First-principles data

| Compound | Symmetry | Functional | Average Br-site bond length (3 nearest neighbors) [angstrom] |
|---|---|---|---|
| Mn$_2$CrBr$_6$ | C2/m, monoclinic | r2SCAN+rVV10 | 2.685 |